r2SCAN+rVV10 predicts that anti-K2NiF4-type K4OBr2 has a percent a-axis strain at 1% volumetric strain of 0.34 and a relative change in cell parameter c (%) for a relative volume change of 1% of 0.31.